Computed values

* Ba3 O9 Ru2 Zn1 (P63/mmc, #194): DFT (r2SCAN) per-atom electron population of the occupied O(2p) states 5.1, DOS-weighted average of E − E_VBM over occupied O 2p states -2.80 eV
* Se6 Sn1 Sr5 (C2/m, #12): r2SCAN+rVV10 per-atom electron population of the occupied Sn(5s) states 1.9, DOS-weighted average of E − E_VBM over occupied Sn 5s states -5.07 eV, per-atom electron population of the occupied Sn(5p) states 1.7, per-atom electron population of the occupied Se(4p) states 5.3, DOS-weighted average of E − E_VBM over occupied Se 4p states -1.72 eV
* B3 Ba3 F1 O9 Zn2 (Pnma, #62): DFT (r2SCAN) per-atom electron population of the occupied O(2p) states 5.2, DOS-weighted average of E − E_VBM over occupied O 2p states -2.74 eV, per-atom electron population of the occupied F(2p) states 5.8, DOS-weighted average of E − E_VBM over occupied F 2p states -3.22 eV
* chalcopyrite MgSiN2 (I-42d): DFT (r2SCAN) per-atom electron population of the occupied Si(3p) states 1.2, DOS-weighted average of E − E_VBM over occupied Si 3p states -4.04 eV, per-atom electron population of the occupied N(2p) states 4.7, DOS-weighted average of E − E_VBM over occupied N 2p states -2.26 eV
* CsLuMo2O8 (P-3m1): DFT (r2SCAN) per-atom electron population of the occupied Cs(5p) states 6.0, DOS-weighted average of E − E_VBM over occupied Cs 5p states -5.39 eV, per-atom electron population of the occupied Lu(5d) states 1.1, DOS-weighted average of E − E_VBM over occupied Lu 5d states -2.42 eV, per-atom electron population of the occupied Lu(4f) states 14, DOS-weighted average of E − E_VBM over occupied Lu 4f states -1.03 eV
* Co1 Cu1 Ir1 Ta1 (F-43m, #216): DFT (r2SCAN) per-atom electron population of the occupied Ta(5d) states 4.0, occupied Ta 5d band center relative to the Fermi level -3.22 eV, per-atom electron population of the occupied Co(3d) states 7.8, occupied Co 3d band center relative to the Fermi level -1.97 eV, per-atom electron population of the occupied Ir(5d) states 8.0, occupied Ir 5d band center relative to the Fermi level -3.39 eV
* Cl6 Ga1 Sn1 Ti1 (C2, #5): r2SCAN+U+rVV10 per-atom electron population of the occupied Ga(4s) states 1.9, DOS-weighted average of E − E_VBM over occupied Ga 4s states -3.39 eV, per-atom electron population of the occupied Ga(4p) states 0.8, per-atom electron population of the occupied Ti(3d) states 2.4, DOS-weighted average of E − E_VBM over occupied Ti 3d states -2.66 eV, per-atom electron population of the occupied Sn(5s) states 1.9
* As1 In2 Sr5 (I4/mcm, #140): DFT (r2SCAN) per-atom electron population of the occupied As(4p) states 4.8, occupied As 4p band center relative to the Fermi level -2.00 eV
* Hf3 N1 Pt1 (Cmcm, #63): DFT (r2SCAN) per-atom electron population of the occupied Hf(5d) states 2.8, occupied Hf 5d band center relative to the Fermi level -2.77 eV, per-atom electron population of the occupied Pt(5d) states 8.8, occupied Pt 5d band center relative to the Fermi level -4.30 eV, per-atom electron population of the occupied N(2p) states 4.1, occupied N 2p band center relative to the Fermi level -5.26 eV
* Au1 La1 S1 Se2 Sr1 (Cmcm, #63): r2SCAN+rVV10 per-atom electron population of the occupied La(5d) states 1.9, per-atom electron population of the occupied La(4f) states 0.2, DOS-weighted average of E − E_VBM over occupied La 4f states -1.37 eV, per-atom electron population of the occupied Au(5d) states 9.6, DOS-weighted average of E − E_VBM over occupied Au 5d states -3.72 eV, per-atom electron population of the occupied Se(4p) states 4.9
* Ba3 Ge4 Rh4 (I-43m, #217): DFT (r2SCAN) per-atom electron population of the occupied Ge(4p) states 3.1, occupied Ge 4p band center relative to the Fermi level -2.66 eV
* Rb2Pd2NpTe4 (C2/m): r2SCAN+rVV10 per-atom electron population of the occupied Rb(4p) states 6.0, occupied Rb 4p band center relative to the Fermi level -11.65 eV, per-atom electron population of the occupied Pd(4d) states 9.3, occupied Pd 4d band center relative to the Fermi level -2.60 eV, per-atom electron population of the occupied Np(6d) states 2.4, per-atom electron population of the occupied Np(5f) states 4.1
* As1 N2 Sb1 Ti4 (P-6m2, #187): DFT (r2SCAN) per-atom electron population of the occupied As(4s) states 1.6, occupied As 4s band center relative to the Fermi level -11.54 eV, per-atom electron population of the occupied As(4p) states 3.7, occupied As 4p band center relative to the Fermi level -3.52 eV, per-atom electron population of the occupied N(2p) states 4.2, occupied N 2p band center relative to the Fermi level -5.40 eV
* As1 Eu1 Li1 (Pnma, #62): DFT (r2SCAN) per-atom electron population of the occupied Eu(5d) states 1.5, per-atom electron population of the occupied Eu(4f) states 6.9, occupied Eu 4f band center relative to the Fermi level -0.33 eV, per-atom electron population of the occupied As(4s) states 1.5, occupied As 4s band center relative to the Fermi level -10.74 eV, per-atom electron population of the occupied As(4p) states 4.1
* Co1 H2 Na2 O6 P2 (P212121, #19): r2SCAN+U per-atom electron population of the occupied Co(3d) states 7.2, DOS-weighted average of E − E_VBM over occupied Co 3d states -2.19 eV, per-atom electron population of the occupied H(1s) states 1.1, DOS-weighted average of E − E_VBM over occupied H 1s states -4.53 eV, per-atom electron population of the occupied P(3p) states 1.5, DOS-weighted average of E − E_VBM over occupied P 3p states -5.80 eV
* Ba1 Bi2 (P21/m, #11): r2SCAN+rVV10 per-atom electron population of the occupied Ba(5p) states 6.0, occupied Ba 5p band center relative to the Fermi level -14.13 eV, per-atom electron population of the occupied Bi(6s) states 1.9, occupied Bi 6s band center relative to the Fermi level -10.88 eV, per-atom electron population of the occupied Bi(6p) states 3.7, occupied Bi 6p band center relative to the Fermi level -2.42 eV
* lithium metaplumbate (Li2PbO3) (C2/c, #15): DFT (r2SCAN) per-atom electron population of the occupied Pb(6s) states 0.9, DOS-weighted average of E − E_VBM over occupied Pb 6s states -6.60 eV, per-atom electron population of the occupied Pb(6p) states 0.9, DOS-weighted average of E − E_VBM over occupied Pb 6p states -3.07 eV, per-atom electron population of the occupied O(2p) states 5.1, DOS-weighted average of E − E_VBM over occupied O 2p states -1.52 eV
* As1 Cl1 S4 Sb2 (C2/m, #12): r2SCAN+rVV10 per-atom electron population of the occupied Sb(5s) states 1.9, DOS-weighted average of E − E_VBM over occupied Sb 5s states -8.23 eV, per-atom electron population of the occupied Sb(5p) states 2.4, per-atom electron population of the occupied As(4s) states 2.0, DOS-weighted average of E − E_VBM over occupied As 4s states -9.80 eV, per-atom electron population of the occupied As(4p) states 2.5
* Ag5 Al7 Ba1 (Imm2, #44): DFT (r2SCAN) per-atom electron population of the occupied Ba(5p) states 5.9, occupied Ba 5p band center relative to the Fermi level -13.37 eV, per-atom electron population of the occupied Ag(4d) states 9.7, occupied Ag 4d band center relative to the Fermi level -5.74 eV, per-atom electron population of the occupied Al(3p) states 2.4, occupied Al 3p band center relative to the Fermi level -3.59 eV
* Cs1 In1 P2 Se7 (C2, #5): r2SCAN+rVV10 per-atom electron population of the occupied Cs(5p) states 6.0, DOS-weighted average of E − E_VBM over occupied Cs 5p states -7.77 eV, per-atom electron population of the occupied In(5s) states 1.0, DOS-weighted average of E − E_VBM over occupied In 5s states -5.69 eV, per-atom electron population of the occupied In(5p) states 1.6, per-atom electron population of the occupied P(3p) states 3.0
* La2Mg4RuPd (Amm2): DFT (r2SCAN) per-atom electron population of the occupied La(5d) states 2.6, occupied La 5d band center relative to the Fermi level -1.85 eV, per-atom electron population of the occupied La(4f) states 0.2, occupied La 4f band center relative to the Fermi level -1.50 eV, per-atom electron population of the occupied Ru(4d) states 7.8, occupied Ru 4d band center relative to the Fermi level -1.87 eV
* Al11 Ga1 Mg17 (Cm, #8): DFT (r2SCAN) per-atom electron population of the occupied Ga(4s) states 1.4, occupied Ga 4s band center relative to the Fermi level -6.41 eV, per-atom electron population of the occupied Ga(4p) states 3.1, occupied Ga 4p band center relative to the Fermi level -3.25 eV, per-atom electron population of the occupied Al(3p) states 3.0, occupied Al 3p band center relative to the Fermi level -3.24 eV
* Ag1 F4 Li2 (C2/c, #15): DFT (r2SCAN) per-atom electron population of the occupied Ag(4d) states 9.3, DOS-weighted average of E − E_VBM over occupied Ag 4d states -2.44 eV, per-atom electron population of the occupied F(2p) states 5.7, DOS-weighted average of E − E_VBM over occupied F 2p states -2.84 eV
* As1 S1 Zr1 (Immm, #71): DFT (r2SCAN) per-atom electron population of the occupied Zr(4d) states 2.8, per-atom electron population of the occupied As(4s) states 1.6, occupied As 4s band center relative to the Fermi level -10.82 eV, per-atom electron population of the occupied As(4p) states 3.5, occupied As 4p band center relative to the Fermi level -2.92 eV, per-atom electron population of the occupied S(3p) states 4.6